Crystal; Case; Functional; Remark; Result
OH-terminated amorphous SiO₂ (4.1 OH nm⁻²); "reaction O-H* + Si(NCO)4 → O-Si(NCO)3* + HNCO at a full inhibitor layer of (dimethylamino)trimethylsilane (bound by SiMe3(NMe2) + H* → SiC3H9* + C2H7N; 2.8 per nm²), 1.45 nm² periodic slab model"; HSE06-D3(BJ)//r2SCAN+rVV10; "not checked against measurements; one patch of a glass that a learned potential made; the slab has a lower form"; "transition-state level, with the zero of energy at the separated reactants 2.09 eV; energy barrier with respect to the adsorbed state 2.86 eV; ETS(inhibited) − ETS(uninhibited), each at its best site 1.84 eV; E(adsorbed products) − E(separated reactants) 0.08 eV; reaction energy from the separated reactants to the separated products 0.40 eV"
bare cubic TaN(100), distorted; "reaction MoO2Cl2 → MoO2Cl* + Cl* at a full inhibitor layer of bis(dimethylamino)dimethylsilane (bound by SiMe2(NMe2)2 → SiC4H12N* + C2H6N*; 1.3 per nm²), less one molecule per cell,, 1.54 nm² periodic slab model"; r2SCAN+rVV10; "not checked against measurements; the ideal slab's distortion is peculiar to this cell"; energy barrier with respect to the adsorbed state 0.43 eV
clean Cu(111) surface; "reaction Ru(chd)(CO)3 → Ru(chd)(CO)2* + CO* (Ru(chd)(CO)3 = tricarbonyl(1,3-cyclohexadiene)ruthenium) at a full inhibitor layer of aniline (bound by aniline → C6H6N* + ½ H2; 5.4 per nm²), less one molecule per cell,, 1.48 nm² slab cell, gas phase at 10 Pa"; transition-state theory on r2SCAN+rVV10; "not checked against measurements; from a constrained structure, not a true saddle; with estimated vibrations"; "Arrhenius parameter Ea for the rate constant from the adsorbed state at 250 °C 3.08 eV; log10 A (s⁻¹), reaction from the adsorbed state, 250 °C 12.5; base-10 logarithm of the unimolecular rate constant from the adsorbed state in s⁻¹ at 250 °C -17.2; log10 of the reaction probability at 250 °C -31.4"
bare NiAl(110); "reaction MoCl5 → MoCl4* + Cl* at a full inhibitor layer of butanethiol (bound by BuSH → C4H9S* + ½ H2; 6.5 per nm²), less one molecule per cell,, 0.92 nm² cell"; rev-vdW-DF2//r2SCAN+rVV10; "not checked against measurements; from a constrained structure, not a true saddle; the inhibitors move aside, over an unknown barrier; the reference layer relaxed to a lower form; the top may be a constrained point on the way into the layer"; transition-state level, with the zero of energy at the separated reactants 0.88 eV
clean W(110) surface; "reaction [C4H10O3P]H* + MoF6 → [C4H10O3P]MoF5* + HF at a full inhibitor layer of butylphosphonic acid (bound by BuPO3H2 → PC4H10O3* + ½ H2; 5.4 per nm²), 1.48 nm² periodic slab model"; rev-vdW-DF2//r2SCAN+rVV10; "not checked against measurements; an unconfirmed saddle; its electronic state is in doubt"; transition-state level, with the zero of energy at the separated reactants -0.43 eV
amorphous Al2O3 with 7.2 OH per nm²; reaction O-H* + SiHCl3 → O-SiHCl2* + HCl, 1.11 nm² cell; optB88-vdW//r2SCAN+rVV10; "not checked against measurements; one patch of a glass that a learned potential made; other bonds change too; the slab has a lower form"; E(adsorbed products) − E(separated reactants) -1.48 eV
bare copper(111) versus amorphous HfO₂, OH coverage 6.7 nm⁻²; initial uptake of dicarbonyl(cyclopentadienyl)cobalt with no inhibitor, precursor supplied at 10 Pa; transition-state theory on r2SCAN+rVV10 (no better than guessing on published processes); "this method missed its lab check on sticking probabilities; first steps on ideal surfaces, not a film's selectivity; one patch of a glass that a learned potential made; this approach missed its lab check on selectivity; uptake on Cu(111) may be too high; uptake on HfO2 is rough"; log10 of the uptake selectivity for Cu(111) over HfO₂ (ratio of rates) at 150 °C 12.3
clean Ru(0001) surface; "reaction MeSO3H → O3SMe* + H* (by O-H scission; MeSO3H = methanesulfonic acid), 1.01 nm² slab cell, gas phase at 10 Pa"; transition-state theory on optB88-vdW//r2SCAN+rVV10; "r2SCAN+rVV10 missed its lab check on sticking probabilities; a lower, reacted state exists"; "log10 of the net turnover frequency in s⁻¹ at 150 °C, neglecting competing reactions 4.4; log10 of the net turnover frequency in s⁻¹ at 250 °C, neglecting competing reactions 4.4; log10 of the net turnover frequency in s⁻¹ at 350 °C, neglecting competing reactions 4.3; log10 of the net turnover frequency in s⁻¹ at 450 °C, neglecting competing reactions 4.3"
OH-terminated amorphous HfO₂ (6.7 OH nm⁻²); "reaction [C8H17O3P]H* + Hf(NMe2)4 → [C8H17O3P]Hf(NMe2)3* + HNMe2 (Hf(NMe2)4 = tetrakis(dimethylamido)hafnium) at a full inhibitor layer of octylphosphonic acid (bound by OctPO3H2 + OH* → PC8H17O3* + H* + H2O; 5.0 per nm²), less one molecule per cell,, 1.19 nm² periodic slab model"; rev-vdW-DF2//r2SCAN+rVV10; "not checked against measurements; from a constrained structure, not a true saddle; one patch of a glass that a learned potential made; the reference layer relaxed to a lower form"; "transition-state level, with the zero of energy at the separated reactants 4.10 eV; energy barrier with respect to the adsorbed state 4.77 eV"
clean (100) surface of TiN; "H2 adsorbed on a full inhibitor layer of butanal (bound by butanal → C4H7O* + ½ H2; 5.6 per nm²), 1.78 nm² periodic slab model"; r2SCAN+rVV10; -; "d_min(H_molecule–Ti_surface) 2.08 Å; net Bader charge of the adsorbed molecule 0.00 e"
amorphous Si₃N₄ surface with 4.3 NH₂ nm⁻² and 4.3 NH nm⁻²; "tetrakis(dimethylamido)hafnium adsorbed on a full inhibitor layer of 1,2-ethanedithiol (bound by ethanedithiol + NH2* → C2H5S2* + NH3; 3.4 per nm²), 1.16 nm² periodic slab model"; optB88-vdW//r2SCAN+rVV10; "not checked against measurements; one patch of a glass that a learned potential made; the reference layer relaxed to a lower form; the slab has a lower form"; molecular E_ads, negative for exothermic adsorption -1.01 eV
buckled-dimer p(2×2) phase of the clean (100) face of germanium; Si3H8 adsorbed, 1.28 nm² periodic slab model; r2SCAN+rVV10; -; "shift in the slab cell's dipole moment caused by adsorption (positive end towards vacuum counted as positive) 0.32 e Å; ΔZPE for adsorption 0.02 eV; entropy of adsorption in the harmonic approximation at 250 °C and 1 bar -194 J/(mol K)"
bare C54-TiSi2(001); "reaction C5H7O2* + H2 → Hacac + H* at a full inhibitor layer of acetylacetone (enol) (bound by Hacac → C5H7O2* + H*; 2.6 per nm²), 1.57 nm² cell, gas at 10 Pa"; transition-state theory on r2SCAN+rVV10; "this method missed its lab check on layers' densities and losses; from a constrained structure, not a true saddle; the slab has a lower form; with estimated vibrations"; "Arrhenius parameter Ea for the rate constant from the adsorbed state at 250 °C 0.87 eV; log10 A (s⁻¹), reaction from the adsorbed state, 250 °C 10.9; base-10 logarithm of the unimolecular rate constant from the adsorbed state in s⁻¹ at 250 °C 2.5; log10 of the reaction probability at 250 °C -21.4"
clean Mo(110) surface; "reaction C5H4N* + H2 → pyridine + H* at a full inhibitor layer of pyridine (bound by pyridine → C5H4N* + ½ H2; 4.6 per nm²), 1.54 nm² periodic slab model"; rev-vdW-DF2//r2SCAN+rVV10; r2SCAN+rVV10 missed its lab check on layers' densities and losses; "E(adsorbed products) − E(separated reactants) 0.45 eV; reaction energy from the separated reactants to the separated products 0.82 eV; energy required to desorb the gaseous product 0.37 eV"
amorphous MoO₃ with an OH density of 4.1 nm⁻², as a model of native Mo oxide; "reaction O-[C4H12NSi]* + MoO2Cl2 → O-MoOCl2(O[C4H12NSi])* at a full inhibitor layer of bis(dimethylamino)dimethylsilane (bound by SiMe2(NMe2)2 + H* → SiC4H12N* + C2H7N; 2.0 per nm²), 1.46 nm² periodic slab model"; r2SCAN+rVV10; "not checked against measurements; one patch of a glass that a learned potential made"; "transition-state level, with the zero of energy at the separated reactants 0.83 eV; energy barrier with respect to the adsorbed state 1.60 eV; E(adsorbed products) − E(separated reactants) -0.55 eV"
Co native oxide surface model: wurtzite CoO(0001), 5.7 OH/nm², all bridging; "reaction [C4H9O3P]* + MoCl5 → Cl* + [C4H9O3P]MoCl4* at a full inhibitor layer of butylphosphonic acid (bound by BuPO3H2 → PC4H10O3* + H*; 2.8 per nm²), less one molecule per cell,, 1.40 nm² periodic slab model"; HSE06-D3(BJ)//r2SCAN+rVV10; "not checked against measurements; a lower path may exist; from a constrained structure, not a true saddle; its electronic state is in doubt; the reference layer relaxed to a lower form; the top may be a constrained point on the way into the layer"; transition-state level, with the zero of energy at the separated reactants -0.20 eV
native oxide of tungsten, modeled as amorphous WO₃ with 4.1 OH per nm²; reaction Mo(MeCp)(CO)2(NO) → Mo(CO)2(NO)* + MeCp* (Mo(MeCp)(CO)2(NO) = dicarbonyl(methylcyclopentadienyl)(nitrosyl)molybdenum), 1.46 nm² periodic slab model; r2SCAN+rVV10; "this method missed its lab check on barriers; from a constrained structure, not a true saddle; one patch of a glass that a learned potential made"; "energy barrier with respect to the adsorbed state 1.43 eV; transition-state level, with the zero of energy at the separated reactants 0.55 eV"
OH-terminated amorphous Ta₂O₅ (4.7 OH nm⁻²); "reaction [C2H3O2]H* + Ru(EtCp)2 → [C2H3O2]Ru(EtCp)* + EtCpH (Ru(EtCp)2 = bis(ethylcyclopentadienyl)ruthenium) at a full inhibitor layer of acetic acid (bound by AcOH + OH* → C2H3O2* + H2O; 3.9 per nm²), 1.27 nm² slab cell, gas phase at 10 Pa"; transition-state theory on r2SCAN+rVV10; "not checked against measurements; one patch of a glass that a learned potential made; the reference layer relaxed to a lower form; the slab has a lower form; with estimated vibrations"; log₁₀ of the Arrhenius prefactor for desorption of the gaseous reaction product, in s⁻¹, at 250 °C 17.8
fully H-covered 4H-SiC(0001) with one adatom on each top Si site; methoxo(methyl)bis(methylcyclopentadienyl)hafnium adsorbed, 0.98 nm² periodic slab model; transition-state theory on r2SCAN+rVV10; "not checked against measurements; on the hexagonally stacked one of this polytype's two terraces"; log10 of the rate constant for non-dissociative desorption in s⁻¹ at 150 °C 12.0
clean Ir(111) surface; "MoCl5 adsorbed on a full inhibitor layer of (dimethylamino)trimethylsilane (bound by SiMe3(NMe2) → SiC5H14N* + ½ H2; 1.9 per nm²), 1.59 nm² periodic slab model"; r2SCAN+rVV10; "it binds more strongly between the inhibitors; the adsorbed precursor is ionized, so this holds only at about one per cell"; "d_min(Cl_molecule–Ir_surface) 3.36 Å; z-position of the precursor Mo relative to the top heavy atom of the undisturbed layer 0.3 Å; net Bader charge of the adsorbed molecule -0.87 e"
bare Cu(111) versus amorphous SiO2 with 4.1 OH per nm²; initial uptake of bis(1-dimethylamino-2-propoxo)copper with no inhibitor, precursor at 10 Pa; transition-state theory on r2SCAN+rVV10 (no better than guessing on published processes); "this method missed its lab check on sticking probabilities; first steps on ideal surfaces, not a film's selectivity; one patch of a glass that a learned potential made; the slab has a lower form; this approach missed its lab check on selectivity; uptake on Cu(111) may be too high"; "log10 of the uptake selectivity for Cu(111) over SiO₂ (ratio of rates) at 150 °C 0.0; log10 of the uptake selectivity for Cu(111) over SiO₂ (ratio of rates) at 250 °C 0.0; log10 of the uptake selectivity for Cu(111) over SiO₂ (ratio of rates) at 350 °C 0.0"
TiN(111), with a full layer of NH in the places of the next N versus amorphous SiO2 with 4.1 OH per nm²; initial uptake of tetrakis(ethylmethylamido)hafnium with no inhibitor, precursor supplied at 10 Pa; transition-state theory on optB88-vdW//r2SCAN+rVV10 (no better than guessing on published processes); "r2SCAN+rVV10 missed its lab check on sticking probabilities; first steps on ideal surfaces, not a film's selectivity; one patch of a glass that a learned potential made; the slab has a lower form; this approach missed its lab check on selectivity; uptake on NH-covered TiN is rough; uptake on SiO2 may be too high"; "log10 relative uptake rate of TiN with a NH adlayer with respect to SiO₂ at 150 °C -12.0; log10 relative uptake rate of TiN with a NH adlayer with respect to SiO₂ at 250 °C -11.9; log10 relative uptake rate of TiN with a NH adlayer with respect to SiO₂ at 350 °C -11.7"
clean Rh(111) surface; "reaction SiMe3(NMe2) → C5H14NSi* + H* (by C-H scission; SiMe3(NMe2) = (dimethylamino)trimethylsilane), 0.99 nm² slab cell, gas phase at 10 Pa"; transition-state theory on r2SCAN+rVV10; "this method missed its lab check on sticking probabilities; assumes that the H is carried off; r2SCAN+rVV10's magnetism here may be an artefact; with estimated vibrations"; "log10 of the net turnover frequency in s⁻¹ at 150 °C, neglecting competing reactions 4.4; log10 of the net turnover frequency in s⁻¹ at 250 °C, neglecting competing reactions 4.3; log10 of the net turnover frequency in s⁻¹ at 350 °C, neglecting competing reactions 4.3; log10 of the net turnover frequency in s⁻¹ at 450 °C, neglecting competing reactions 4.3"
AlN(0001) with 0.75 ML NH₂ and 0.25 ML NH₃ on the surface Al atoms, after the reaction N-H* + MoO₂Br₂ → N-MoO₂Br* + HBr; reaction MoO2Br* + H2 → MoHOBr(OH)*, 1.00 nm² periodic slab model; rev-vdW-DF2//r2SCAN+rVV10; "not checked against measurements; the adsorbed and transition states count from slightly different forms of the surface; the polar slab has an unscreened field; the precursor's own reaction is doubtful; the reference surface relaxed to a lower form"; energy barrier with respect to the adsorbed state 1.57 eV